Computed values

monoclinic Cu₂CdSnS₂Se₂ (Pc); HSE06 hybrid DFT; density 5.213 g/cm³; mean distance to the nearest neighbour 2.397 Å; lattice constant a 6.898 Å; lattice constant b 8.131 Å; lattice constant c 8.115 Å; β of the conventional cell 125.7 °
Cu3SbTe4 (Pmm2), Amm2 order; DFT (PBEsol); density 6.259 g/cm³; mean distance to the nearest neighbour 2.570 Å; lattice constant a 4.231 Å; lattice constant b 8.635 Å; lattice constant c 5.976 Å
triclinic ZnTl₃AsSe₄ (P1); HSE06 hybrid DFT; density 6.709 g/cm³; mean distance to the nearest neighbour 2.561 Å; lattice constant a 5.970 Å; lattice constant b 7.255 Å; lattice constant c 7.321 Å; mean distance from the Tl site to its 4 nearest neighbours 2.680 Å
orthorhombic La₄In₅Te₁₃ (lanthanum indium telluride) (Pbam); r2SCAN meta-GGA; density 6.234 g/cm³; mean distance to the nearest neighbour 2.979 Å; lattice constant a 13.68 Å; lattice constant b 24.48 Å; lattice constant c 4.436 Å; mean distance from the Te site to its first shell of neighbours 3.145 Å
orthorhombic Cl (chlorine) (Pbca); rVV10; density 2.244 g/cm³; mean distance to the nearest neighbour 2.066 Å; lattice constant a 7.116 Å; lattice constant b 8.149 Å; lattice constant c 7.240 Å; mean distance from the Cl site to its first shell of neighbours 2.066 Å [observed: Cl2 (solid, Cmce): density = 2.1 g/cm³ (solid)]
Ba2Cr4As4N (Pmmm), spins alternating (100) planes; r2SCAN meta-GGA; density 5.806 g/cm³; mean distance to the nearest neighbour 2.475 Å
InMnGe (P4/nmm); DFT (PBEsol); density 7.963 g/cm³; mean distance to the nearest neighbour 2.581 Å; lattice constant a 4.047 Å; lattice constant c 6.170 Å; mean distance from the In site to its 9 nearest neighbours 2.842 Å
orthorhombic intermetallic Y₂NiPdGa (Imm2); r2SCAN meta-GGA; density 7.007 g/cm³; mean distance to the nearest neighbour 2.655 Å; lattice constant a 4.271 Å; lattice constant b 8.329 Å; lattice constant c 5.498 Å; mean distance from the Ga site to its 4 nearest neighbours 2.586 Å
cubic GeH₄ (germane) (I4̄3m); HSE06+D3; density 1.619 g/cm³; mean distance to the nearest neighbour 1.523 Å; mean distance from the Ge site to its 4 nearest neighbours 1.523 Å
monoclinic intermetallic MnFe₂PtPd₂ (P2/m); DFT (PBEsol) (remark: not the ground state); density 11.74 g/cm³; mean distance to the nearest neighbour 2.610 Å; lattice constant a 4.558 Å; lattice constant b 2.731 Å; lattice constant c 6.536 Å; β of the conventional cell 92.68 °
orthorhombic CuAlTe₂ (copper aluminum ditelluride) (Ama2); HSE06 hybrid DFT; density 5.183 g/cm³; mean distance to the nearest neighbour 2.585 Å; lattice constant a 8.583 Å; lattice constant b 8.563 Å; lattice constant c 12.06 Å [observed: CuAlTe2 (chalcopyrite, I-42d): density = 5.5 g/cm³]
monoclinic Zn₆SnS₃Se₄ (Cm); DFT (PBEsol); density 4.272 g/cm³; mean distance to the nearest neighbour 2.351 Å; lattice constant a 18.40 Å; lattice constant b 3.853 Å; lattice constant c 10.35 Å; β of the conventional cell 102.0 °